Simulation summary

With MACE-MPA-0 (machine-learned potential), we obtain for Ga₆PNAs₃Sb in Cm, No. 8 ((010) in-plane biaxial strain of +1%) a mean atomic volume of 22.1 Å³/atom. With PBE, we obtain for Nb₂CN in Pmmm, No. 47 (+1.5% [010] uniaxial strain) a mean atomic volume of 11.1 Å³/atom. With MACE-MPA-0 (machine-learned potential), we obtain for Mg₈S₄Se₃Te in P3m1, No. 156 a mean atomic volume of 26.0 Å³/atom. Calculations on AlGa₃P₂As₂ in Cm, No. 8 with GFN1-xTB (tight binding) yield a mean atomic volume of 22.7 Å³/atom.